{"compound": "Cu", "space_group": "No. 225", "system": "Ni_Cu + O_i defect complex, 108-atom host supercell", "method": "PBEsol on rescaled r2SCAN geometries", "remark": "not checked against measurements; only an order of magnitude, with no vibrational entropy", "log10 of the equilibrium pairing constant (the pairs' concentration over the product of the lone atoms', all per host atom, in dilute solution at 100 °C)": 1.8, "log10 of the equilibrium pairing constant (the pairs' concentration over the product of the lone atoms', all per host atom, in dilute solution at 400 °C)": 1.3}
{"compound": "Al", "space_group": "No. 225", "system": "O_i–P_Al defect pair, 108-atom host supercell", "method": "PBEsol on rescaled r2SCAN geometries", "remark": "not checked against measurements; takes r2SCAN's k-mesh correction, which is too large for this functional; only an order of magnitude, with no vibrational entropy", "log10 of the equilibrium pairing constant (the pairs' concentration over the product of the lone atoms', all per host atom, in dilute solution at 100 °C)": 2.4, "log10 of the equilibrium pairing constant (the pairs' concentration over the product of the lone atoms', all per host atom, in dilute solution at 400 °C)": 1.9}
{"compound": "CuAl2", "space_group": "I4/mcm", "system": "C-N pair (interstitial C and interstitial N), θ phase structure, 96-site supercell", "method": "r2SCAN", "remark": "not checked against measurements; only an order of magnitude, with no vibrational entropy", "log10 of the equilibrium pairing constant (the pairs' concentration over the product of the lone atoms', all per host atom, in dilute solution at 100 °C)": 4.8, "log10 of the equilibrium pairing constant (the pairs' concentration over the product of the lone atoms', all per host atom, in dilute solution at 400 °C)": 3.1}
{"compound": "Ir", "space_group": "No. 225", "system": "Al_Ir–O_Ir pair (with O off-center), 108-atom host supercell", "method": "PBEsol on rescaled r2SCAN geometries", "remark": "not checked against measurements; may include binding to the vacancy beside O; only an order of magnitude, with no vibrational entropy", "log10 of the equilibrium pairing constant (the pairs' concentration over the product of the lone atoms', all per host atom, in dilute solution at 100 °C)": 12.1, "log10 of the equilibrium pairing constant (the pairs' concentration over the product of the lone atoms', all per host atom, in dilute solution at 400 °C)": 6.9}
{"compound": "Ru", "space_group": "No. 194", "system": "Ti_Ru + C_i defect complex, 96-atom host supercell", "method": "r2SCAN", "remark": "not checked against measurements; only an order of magnitude, with no vibrational entropy", "log10 of the equilibrium pairing constant (the pairs' concentration over the product of the lone atoms', all per host atom, in dilute solution at 100 °C)": 7.5, "log10 of the equilibrium pairing constant (the pairs' concentration over the product of the lone atoms', all per host atom, in dilute solution at 400 °C)": 4.5}
{"compound": "Mo", "space_group": "Im-3m", "system": "Ti-N pair (Ti on Mo's site and interstitial N), 108-site supercell", "method": "PBEsol on rescaled r2SCAN geometries", "remark": "not checked against measurements; the interaction reaches far, so further shells and periodic images may matter; only an order of magnitude, with no vibrational entropy", "log10 of the equilibrium pairing constant (the pairs' concentration over the product of the lone atoms', all per host atom, in dilute solution at 100 °C)": 7.8, "log10 of the equilibrium pairing constant (the pairs' concentration over the product of the lone atoms', all per host atom, in dilute solution at 400 °C)": 4.5}
{"compound": "Ag", "space_group": "No. 225", "system": "In-Pd complex formed by replacing two Ag atoms with one In and one Pd, 108-atom host supercell", "method": "PBEsol on rescaled r2SCAN geometries", "remark": "not checked against measurements; only an order of magnitude, with no vibrational entropy", "log10 of the equilibrium pairing constant (the pairs' concentration over the product of the lone atoms', all per host atom, in dilute solution at 100 °C)": 2.6, "log10 of the equilibrium pairing constant (the pairs' concentration over the product of the lone atoms', all per host atom, in dilute solution at 400 °C)": 1.9}